DFT results

formula & case & method & remark & energy of the relaxed post-impact slab and all outgoing species at rest, relative to the initial slab plus the isolated projectile [eV] \\
\hline
bare Si(100), with buckled dimers (p(2×2)) & one impact of a neutral 25 eV Xe atom, incident along the normal, on a line that passes 1.79 Å from Si at the top and 0.84 Å from Si 1.4 Å below the top, slab at 0 K & PBEsol on r2SCAN geometries & not checked against measurements; a longer run might end differently; not converged with the k-mesh; one trajectory, not a mean & 4.31 \\